When the recoil ejection of F from the surface of pristine Al(100) after an uptake of 18.9 F atoms nm⁻² (single trajectory, F bonded to 1 surface Al atom and 0.01 Å lower than the highest atom, given 9.075 eV of kinetic energy along the outward normal, 1.27 nm² supercell, T = 0 K) is calculated with r2SCAN molecular dynamics, the kinetic energy of the fluorine atom's motion normal to the surface at 5.75 fs into the trajectory is 7.73 eV, the kinetic energy of the fluorine atom's motion normal to the surface at 12.21 fs into the trajectory is 5.66 eV, the kinetic energy of the fluorine atom's motion normal to the surface at 18.4 fs into the trajectory is 4.15 eV, the kinetic energy of the fluorine atom's motion normal to the surface at 27.13 fs into the trajectory is 2.75 eV, the kinetic energy of the fluorine atom's motion normal to the surface at 37.36 fs into the trajectory is 1.98 eV and the kinetic energy of the fluorine atom's motion normal to the surface at 50.8 fs into the trajectory is 1.55 eV.
We ran r2SCAN molecular dynamics on the recoil ejection of F from the surface of monolayer of MoS2, then modified (added F: 1.4 per nm²) (kick along the outward normal to the F atom, which has 1 F-S bond to the surface and is outermost, 1.40 nm² cell at 0 K, one trajectory after a recoil of 2.715 eV) and found that its kinetic energy of the fluorine atom's motion normal to the surface at 10.26 fs into the trajectory is 2.05 eV, its kinetic energy of the fluorine atom's motion normal to the surface at 23.44 fs into the trajectory is 1.19 eV, its kinetic energy of the fluorine atom's motion normal to the surface at 40.62 fs into the trajectory is 0.74 eV, its kinetic energy of the fluorine atom's motion normal to the surface at 60.23 fs into the trajectory is 0.59 eV and its kinetic energy of the fluorine atom's motion normal to the surface at 79.84 fs into the trajectory is 0.55 eV.